DFT results

formula & symmetry & method & remark & volume [Å³ per atom] \\
\hline
Cd7STe6 & R-3m & DFT-PBEsol & - & 25.9 \\
ordered Hg$_{0.5}$Cd$_{0.5}$Se$_{0.75}$Te$_{0.25}$ & Pm & Stillinger-Weber (force field) & - & 29.4 \\
stannite Cu$_2$HgGeTe$_4$ & I-42m & BEEF-vdW & - & 30.5 \\
FeGa2 & Fm-3m & hybrid DFT (HSE06) & not the ground state; doubtful & 14.8 \\
HfSn$_2$S$_3$Se$_3$ & P3m1 & r2SCAN+D3(BJ) & - & 24.3 \\
Sr$_5$AsP$_7$ & Cm & DFT (r2SCAN) & - & 26.3 \\
BaSnSeTe & Pmm2 & optB88-vdW & - & 37.3 \\
Sr$_2$PbS$_4$ (strontium lead sulfide) & P2$_1$/m & hybrid DFT (HSE06) & - & 28.2 \\